Compound; Symmetry; Functional; Remark; Formation energy [eV/atom]; lab value
Ga₆N₅P; P31m, No. 157; r2SCAN+rVV10; -; -0.6; -
VTi₃C₃N; Amm2, No. 38; r2SCAN; -; -1.2; -
Al₂Ga₃InN₆; Cm, No. 8; HSE06; -; -0.7; -
Eu₆STe₅; C2/m, No. 12; r2SCAN; doubtful: it includes the strain energy of another functional's geometry; -2.0; -
Y2AuAg; Fm-3m; PBEsol; -; -0.6; -
Ba2Al3Si; P-6m2; HSE06; -; -0.3; -
MoSi2C3; P3m1; RPA@r2SCAN; -; 0.1; -
LaAsO₃; R3m, No. 160; LDA; -; -2.6; -
B27 titanium monosilicide; -; r2SCAN-L; -; -0.7; formation enthalpy -164.6 kJ/mol (298 K)
ordered Cd₀.₇₅Hg₀.₂₅S₀.₅Te₀.₅; R3m, No. 160; r2SCAN+rVV10; -; -0.5; -
LuScCCl2; P2/m; LDA; doubtful: it includes the strain energy of another functional's geometry; -1.7; -
Sb₂OSe₂; Cmc2₁, No. 36; LDA; doubtful: it includes the strain energy of another functional's geometry; -0.6; -
ilmenite-type ZnSnO3; R-3; LDA; -; -1.9; -
ZnTiSb; P4/nmm, No. 129; PET-OMat-S (machine-learned potential); -; -0.1; -
ordered NiGe₀.₅Si₀.₅; Pmn2₁, No. 31; MS0; -; -0.4; -
NiLaO₃; R3̄c, No. 167; MS0; doubtful; -2.5; -